MgScCuSn (F-43m) by PBEsol => compression modulus 75 GPa
HgCs2SiSe4 (I-42m) by PET-OMat-S (machine-learned potential) => compression modulus 17 GPa